Calculated properties

Calculations on Ba2Se3 (P-1) with DFT-PBEsol yield a formation energy of -1.64 eV/atom. Calculations on LaNi4Ag (F-43m) with hybrid DFT (HSE06) yield a Poisson's ratio (Hill average) of 0.324, a longitudinal speed of sound in a polycrystal of 4.633 km/s, a transverse speed of sound in a polycrystal of 2.364 km/s and an elastic Debye temperature of 320.9 K. With optB86b-vdW, we obtain for V5CoSi2 (P-4m2) a formation energy of -0.49 eV/atom. With rVV10, we obtain for carbon dioxide (P42/mnm) a lowest optical phonon at the zone centre (negative if imaginary) of 98.35 cm⁻¹. Calculations on Y6NiGe2 (P-62m) ((10-10) plane strained biaxially by +2%) with DFT (r2SCAN) yield a volume of 25.5 Å³/atom. With hybrid DFT (HSE06), we obtain for Mg6FeS6O2 (I4/mmm) a calculated band gap of 0.95 eV. Calculations on uranium monoantimonide (Fm-3m) with DFT (r2SCAN) yield a formation energy of -0.69 eV/atom. Experiment gives it a formation enthalpy of -138.5 kJ/mol (298.15 K, direct reaction calorimetry). Calculations on La6In2SnGe (F222) with hybrid DFT (HSE06) yield a density of states within about 0.2 eV of the Fermi level of 0.701 states/eV per atom. Calculations on Ga4P3Bi (I-42m) with DFT (r2SCAN) yield a calculated band gap of 0.88 eV. Calculations on Ba2AuN (R-3m) with B1WC yield a volume of 27.0 Å³/atom. With hybrid DFT (HSE06), we obtain for Al4BAs5 (I-4m2) (at the lattice parameters of Al4BP5) a mean electron effective mass of 0.33 m_e. Calculations on Ga4TeSe2S (P3m1) with rev-vdW-DF2 (remark: doubtful: the gap is so narrow that the bands may be inverted) yield a mean electron effective mass of 0.11 m_e. Calculations on Fe3Co3Pt2 (Fmmm) ((010) plane strained biaxially by -0.75%) with DFT-PBEsol yield a density of states within about 0.2 eV of the Fermi level of 1.010 states/eV per atom, a spin polarisation near the Fermi level of -42.39 %, a largest spin moment on one atom of 2.706 μB, an energy relative to the unstrained cell of 1.269 meV/atom and a mean in-plane stress, positive in tension of -2.199 GPa. With DFT-PBEsol, we obtain for CaZrSiGeO7 (P1) ((001) plane strained biaxially by -2.4%) a calculated smallest direct gap of 4.604 eV. Calculations on HfTi2SnS8 (P3m1) with rVV10 yield a formation energy of -1.24 eV/atom. With DFT-PBEsol, we obtain for HgZnTe2 (P63mc) a formation energy of -0.25 eV/atom. Calculations on MgAu2SiS2Se2 (C2) with DFT (r2SCAN) yield a bulk modulus of 26 GPa. Calculations on RhCo3N (Pm-3m) with DFT (r2SCAN) yield a density of states within about 0.2 eV of the Fermi level of 0.926 states/eV per atom, a spin polarisation near the Fermi level of -83.24 %, a shear modulus (Hill average) of 107.2 GPa, a Young's modulus (Hill average) of 280.6 GPa, an elastic constant C11 of 399.2 GPa and an elastic constant C12 of 166.1 GPa. With rev-vdW-DF2, we obtain for MoPt2 (Immm) a density of states within about 0.2 eV of the Fermi level of 0.616 states/eV per atom and a mean Fermi velocity of 5.330 10⁵ m/s. With PBEsol+DMFT, we obtain for beta-Mn2V2O7 (C2/m) (-1.6% biaxial strain in the (001) plane) a largest lasting moment of a d shell in the paramagnet of 4.807 μB and a largest instantaneous moment of a d shell of 4.827 μB. With hybrid DFT (HSE06), we obtain for MnRu4Ge3 (I4/mmm) a net magnetic moment of 0.00 μB/atom. Calculations on Ba2SrO3 (C2/m) (C2 ordering) with DFT (LDA) (remark: doubtful) yield a hole mass (harmonic mean over directions) of 0.957 m_e. Calculations on Sb3Cl14Br (I4/m) (at the lattice parameters of P3Cl14Br) with r²SCAN+rVV10 yield a calculated smallest direct gap of 1.202 eV. Calculations on cubic CsHgCl3 (Pm-3m) with DFT-PBEsol (remark: without LO-TO splitting) yield a highest zone-center phonon frequency of 225 cm-1. With hybrid DFT (HSE06), we obtain for Li3PSe4 (Pmn21) (-1.6% biaxial strain in the (010) plane) a longest distance from P to its first shell of neighbours of 2.206 Å and a strain normal to the (010) plane of 1.605 %. Calculations on Co5Al3 (P3m1) with DFT (LDA) yield a volume of 11.4 Å³/atom. With DFT (r2SCAN), we obtain for TaRh5 (Cmmm) ((010) plane strained biaxially by +1%) a lattice constant a of 3.888 Å, a lattice constant b of 11.39 Å, a lattice constant c of 3.901 Å, a density of 13.37 g/cm³, a mean distance to the nearest neighbour of 2.692 Å and a shortest distance from Rh to its first shell of neighbours of 2.685 Å. Calculations on MnSn6 (Cmcm) with TM yield a net magnetic moment of 0.49 μB/atom. With SevenNet-l3i5 (machine-learned potential), we obtain for V6NiPd (Pm-3) a bulk modulus of 194 GPa. With PET-OMat-S (machine-learned potential), we obtain for Be2SnGePAs3 (P1) a bulk modulus of 66 GPa. Calculations on Bi2Sb4SeTe8 (Cm) ((001) plane strained biaxially by +3.6%) with r²SCAN+D3(BJ) yield a volume of 33.9 Å³/atom. Calculations on C14H14N4O6 (P-1) (under 1.5 GPa pressure) with r²SCAN+D3(BJ) yield a lowest optical phonon at the zone centre (negative if imaginary) of 50.25 cm⁻¹.